DFT results

Q: What does r2SCAN with spin–orbit coupling give for L10 TiGa (remark: not checked against measurements)?
A: The product ρλ of resistivity and mean free path (constant mean free path, along a) is 8.88 ×10⁻¹⁶ Ω m², the product ρλ of resistivity and mean free path (constant mean free path, along c) is 12.6 ×10⁻¹⁶ Ω m² and the product ρλ of resistivity and mean free path (constant mean free path, averaged over directions) is 9.85 ×10⁻¹⁶ Ω m².

Task: estimate the r2SCAN with spin–orbit coupling result for WAs2 (space group #12) (r2SCAN-optimized geometry with lattice parameters b < c < a).
Answer: product ρλ of resistivity and mean free path (constant mean free path, from the conductivity's mean over directions) 26.2 ×10⁻¹⁶ Ω m²

Q: What does r2SCAN with spin–orbit coupling give for Mg2Cu (space group #70) (cell axes in order of increasing length a, b, c) (remark: not checked against measurements)?
A: The product ρλ of resistivity and mean free path (constant mean free path, along a) is 12.1 ×10⁻¹⁶ Ω m², the product ρλ of resistivity and mean free path (constant mean free path, along b) is 13.9 ×10⁻¹⁶ Ω m², the product ρλ of resistivity and mean free path (constant mean free path, along c) is 17.1 ×10⁻¹⁶ Ω m² and the product ρλ of resistivity and mean free path (constant mean free path, averaged over directions) is 14.1 ×10⁻¹⁶ Ω m².

Q: What does r2SCAN with spin–orbit coupling give for LuOs3B2 (space group #191) (relaxed using the r2SCAN functional)?
A: The product ρλ of resistivity and mean free path (constant mean free path, along a) is 16.3 ×10⁻¹⁶ Ω m², the product ρλ of resistivity and mean free path (constant mean free path, along c) is 12.9 ×10⁻¹⁶ Ω m² and the product ρλ of resistivity and mean free path (constant mean free path, from the conductivity's mean over directions) is 15.0 ×10⁻¹⁶ Ω m².

Q: What does HSE06 give for Sr2Pd2Al (space group #43) (crystal structure from r2SCAN, cell edges c, a, b in order of increasing length)?
A: The product ρλ of resistivity and mean free path (constant mean free path, along a) is 39.5 ×10⁻¹⁶ Ω m², the product ρλ of resistivity and mean free path (constant mean free path, along b) is 22.3 ×10⁻¹⁶ Ω m², the product ρλ of resistivity and mean free path (constant mean free path, along c) is 42.1 ×10⁻¹⁶ Ω m² and the product ρλ of resistivity and mean free path (constant mean free path, from the conductivity's mean over directions) is 32.0 ×10⁻¹⁶ Ω m².

Task: estimate the PBEsol result for SnTa3S6 (space group #193) (relaxed using the r2SCAN functional).
Answer: product ρλ of resistivity and mean free path (constant mean free path, along a) 25.7 ×10⁻¹⁶ Ω m², product ρλ of resistivity and mean free path (constant mean free path, along c) 366 ×10⁻¹⁶ Ω m² and product ρλ of resistivity and mean free path (constant mean free path, from the conductivity's mean over directions) 37.3 ×10⁻¹⁶ Ω m²

Task: estimate the PBEsol result for Pd2Si (space group #189) (remark: not checked against measurements).
Answer: product ρλ of resistivity and mean free path (constant mean free path, along a) 22.7 ×10⁻¹⁶ Ω m², product ρλ of resistivity and mean free path (constant mean free path, along c) 14.3 ×10⁻¹⁶ Ω m² and product ρλ of resistivity and mean free path (constant mean free path, averaged over directions) 18.9 ×10⁻¹⁶ Ω m²

Task: estimate the PBEsol result for CrB-type ScSi (space group #63) (remark: not checked against measurements).
Answer: product ρλ of resistivity and mean free path (constant mean free path, along a) 39.4 ×10⁻¹⁶ Ω m², product ρλ of resistivity and mean free path (constant mean free path, along b) 28.3 ×10⁻¹⁶ Ω m², product ρλ of resistivity and mean free path (constant mean free path, along c) 6.83 ×10⁻¹⁶ Ω m² and product ρλ of resistivity and mean free path (constant mean free path, averaged over directions) 14.5 ×10⁻¹⁶ Ω m²

Task: estimate the RPBE result for C15 ZrMo2 (remark: not checked against measurements).
Answer: product ρλ of resistivity and mean free path (constant mean free path) 12.1 ×10⁻¹⁶ Ω m²

Q: What does r2SCAN with spin–orbit coupling give for SrCu2Ga (space group #166) (relaxed using the r2SCAN functional)?
A: The product ρλ of resistivity and mean free path (constant mean free path, along a) is 8.98 ×10⁻¹⁶ Ω m², the product ρλ of resistivity and mean free path (constant mean free path, along c) is 48.3 ×10⁻¹⁶ Ω m² and the product ρλ of resistivity and mean free path (constant mean free path, from the conductivity's mean over directions) is 12.3 ×10⁻¹⁶ Ω m².

Task: estimate the LAK result for D0a Cu3Al (axes labelled so that a is shorter than b) (remark: not checked against measurements).
Answer: product ρλ of resistivity and mean free path (constant mean free path, along a) 6.75 ×10⁻¹⁶ Ω m², product ρλ of resistivity and mean free path (constant mean free path, along b) 8.82 ×10⁻¹⁶ Ω m², product ρλ of resistivity and mean free path (constant mean free path, along c) 8.16 ×10⁻¹⁶ Ω m² and product ρλ of resistivity and mean free path (constant mean free path, averaged over directions) 7.81 ×10⁻¹⁶ Ω m²

Q: What does r²SCAN give for Al2NiSc (space group Cmcm) (r2SCAN structure, axes a < c < b)?
A: The product ρλ of resistivity and mean free path (constant mean free path, along a) is 11.7 ×10⁻¹⁶ Ω m², the product ρλ of resistivity and mean free path (constant mean free path, along b) is 16.3 ×10⁻¹⁶ Ω m², the product ρλ of resistivity and mean free path (constant mean free path, along c) is 24.2 ×10⁻¹⁶ Ω m² and the product ρλ of resistivity and mean free path (constant mean free path, from the conductivity's mean over directions) is 15.9 ×10⁻¹⁶ Ω m².

Task: estimate the r2SCAN with spin–orbit coupling result for Os2Al3 (space group I4/mmm) (r2SCAN structure).
Answer: product ρλ of resistivity and mean free path (constant mean free path, along a) 12.2 ×10⁻¹⁶ Ω m², product ρλ of resistivity and mean free path (constant mean free path, along c) 48.8 ×10⁻¹⁶ Ω m² and product ρλ of resistivity and mean free path (constant mean free path, from the conductivity's mean over directions) 16.3 ×10⁻¹⁶ Ω m²

Q: What does HSE06 give for Ti3B4 (space group Immm) (remark: not checked against measurements)?
A: The product ρλ of resistivity and mean free path (constant mean free path, along a) is 8.79 ×10⁻¹⁶ Ω m², the product ρλ of resistivity and mean free path (constant mean free path, along b) is 20.6 ×10⁻¹⁶ Ω m², the product ρλ of resistivity and mean free path (constant mean free path, along c) is 24.7 ×10⁻¹⁶ Ω m² and the product ρλ of resistivity and mean free path (constant mean free path, averaged over directions) is 14.8 ×10⁻¹⁶ Ω m².

Task: estimate the r²SCAN result for rock-salt LuTe (relaxed using the r2SCAN functional) (remark: without dispersion, so weakly bound layers or chains may lie too far apart; the lattice has imaginary phonons at 295 K in one or more functionals).
Answer: product ρλ of resistivity and mean free path (constant mean free path) 11.5 ×10⁻¹⁶ Ω m²

Q: What does r2SCAN with spin–orbit coupling give for orthorhombic Ni2Si (remark: not checked against measurements)?
A: The product ρλ of resistivity and mean free path (constant mean free path, along a) is 10.8 ×10⁻¹⁶ Ω m², the product ρλ of resistivity and mean free path (constant mean free path, along b) is 11.5 ×10⁻¹⁶ Ω m², the product ρλ of resistivity and mean free path (constant mean free path, along c) is 12.6 ×10⁻¹⁶ Ω m² and the product ρλ of resistivity and mean free path (constant mean free path, averaged over directions) is 11.6 ×10⁻¹⁶ Ω m².

Q: What does LAK give for Ni2Zn3Ge (space group #227) (relaxed using the r2SCAN functional)?
A: The product ρλ of resistivity and mean free path (constant mean free path) is 13.4 ×10⁻¹⁶ Ω m².

Task: estimate the PBEsol result for YPd3S4 (space group #223) (relaxed using the r2SCAN functional).
Answer: product ρλ of resistivity and mean free path (constant mean free path) 25.9 ×10⁻¹⁶ Ω m²

Task: estimate the HSE06 result for Mg2Ru5B4 (space group Pbam) (r2SCAN structure, axes c < a < b).
Answer: product ρλ of resistivity and mean free path (constant mean free path, along a) 34.6 ×10⁻¹⁶ Ω m², product ρλ of resistivity and mean free path (constant mean free path, along b) 20.6 ×10⁻¹⁶ Ω m², product ρλ of resistivity and mean free path (constant mean free path, along c) 18.0 ×10⁻¹⁶ Ω m² and product ρλ of resistivity and mean free path (constant mean free path, from the conductivity's mean over directions) 22.5 ×10⁻¹⁶ Ω m²

Task: estimate the HSE06 result for ZrCo3B2 (space group #191) (relaxed using the r2SCAN functional) (remark: the lattice has imaginary phonons at 295 K in one or more functionals).
Answer: product ρλ of resistivity and mean free path (constant mean free path, along a) 28.6 ×10⁻¹⁶ Ω m², product ρλ of resistivity and mean free path (constant mean free path, along c) 6.17 ×10⁻¹⁶ Ω m² and product ρλ of resistivity and mean free path (constant mean free path, from the conductivity's mean over directions) 12.9 ×10⁻¹⁶ Ω m²

Task: estimate the HSE06 result for YIr3 (space group R-3m) (r2SCAN structure).
Answer: product ρλ of resistivity and mean free path (constant mean free path, along a) 16.2 ×10⁻¹⁶ Ω m², product ρλ of resistivity and mean free path (constant mean free path, along c) 14.0 ×10⁻¹⁶ Ω m² and product ρλ of resistivity and mean free path (constant mean free path, from the conductivity's mean over directions) 15.4 ×10⁻¹⁶ Ω m²

Q: What does HSE06 give for ZrCuSi (space group Pnma) (r2SCAN structure, axes b < a < c)?
A: The product ρλ of resistivity and mean free path (constant mean free path, along a) is 14.4 ×10⁻¹⁶ Ω m², the product ρλ of resistivity and mean free path (constant mean free path, along b) is 23.9 ×10⁻¹⁶ Ω m², the product ρλ of resistivity and mean free path (constant mean free path, along c) is 25.3 ×10⁻¹⁶ Ω m² and the product ρλ of resistivity and mean free path (constant mean free path, from the conductivity's mean over directions) is 19.9 ×10⁻¹⁶ Ω m².

Task: estimate the PBEsol result for L21 Pd2HfAl (remark: not checked against measurements; the lattice has imaginary phonons at 295 K in one or more functionals).
Answer: product ρλ of resistivity and mean free path (constant mean free path) 10.9 ×10⁻¹⁶ Ω m²

Task: estimate the r2SCAN with spin–orbit coupling result for Al3Ir (space group #194) (remark: not checked against measurements; the lattice has imaginary phonons at 295 K in one or more functionals).
Answer: product ρλ of resistivity and mean free path (constant mean free path, along a) 35.6 ×10⁻¹⁶ Ω m², product ρλ of resistivity and mean free path (constant mean free path, along c) 19.9 ×10⁻¹⁶ Ω m² and product ρλ of resistivity and mean free path (constant mean free path, averaged over directions) 28.2 ×10⁻¹⁶ Ω m²